Calculated properties

melt-quenched amorphous InGaZnO4 (quench rate 270 K/ps), In atom (neighbours O at 2.12, 2.18, 2.22, 2.36 and 2.41 Å; H at 2.16 Å; nearest metal Ga at 2.93 Å; 2.11 Å from the defect) at an O vacancy holding one H (charge 0; as H on metal; the missing O was bonded to 1 In, 1 Ga and 2 Zn; nearest metals Zn at 1.7 Å, In at 2.1 Å, Ga at 2.3 Å, Zn at 2.4 Å and In at 3.4 Å) by LAK on r²SCAN geometries (remark: a learned potential made the glass; it may ionize in a larger cell; this form is never the stable one in HSE06) → s contribution to the local spin moment in the PAW sphere 0.061 electrons, n_p↑ − n_p↓ within the atomic PAW sphere 0.052 electrons, on-site d spin population (PAW sphere) 0.005 electrons